- Pd2HgPb2Bi [Fmm2]: r2SCAN atomic volume 22.8 Å^3/atom
- CsTlRe₂O₈ (cesium thallium rhenium oxide) [#148]: r2SCAN+rVV10 atomic volume 19.4 Å^3/atom
- Mn₃SeS₂ [#139], transition: Néel: r2SCAN linear response, Monte Carlo linear-response Néel temperature TN 151 K
- HoBiCd₂O₆ (holmium bismuth cadmium oxide) [#146], gap: HSE06, wavelength: 589, thickness: 500: PBE with independent particles and HSE06's gap, at long wavelengths long-wavelength refractive index (IPA) 2.16, static birefringence Δn (IPA) 0.047
- ordered K₀.₅Na₀.₅BO₂ [#5]: HSE06 optical permittivity ε_opt 2.25, minimum optical phonon frequency at q = 0 16 1/cm, highest Γ-point phonon frequency including LO–TO splitting 1580 1/cm
- calcite-type AlBO3 [R-3c]: r2SCAN effective hole mass mh* along the direction of largest mass 2.42 m₀, separation ΔE between the top valence band and the next lower band at the hole band edge 0.00 eV, minimum CB to CB+1 separation ΔE_min around the CBM 0.71 eV, smallest separation ΔE_min to the next band for near-edge hole states 0.00 eV
- NaSrHg2Pb2 [P-6m2]: PBE calculated bandgap energy 0.00 eV
- lanthanum orthotantalate [#15]: r2SCAN, quasi-harmonic to first order average linear CTE at 300 K (r2SCAN) 9.8 ×10⁻⁶ K⁻¹, r2SCAN average linear TEC in the range 300–1000 K 10.8 ×10⁻⁶ K⁻¹, r2SCAN Grüneisen parameter γ at 300 K 1.64, thermal pressure coefficient αK_T at 300 K calculated with r²SCAN 3.80 MPa/K [lab value: LaTaO4 (layered perovskite): linear thermal expansion coefficient 5.33 10⁻⁶/K (dilatometry)]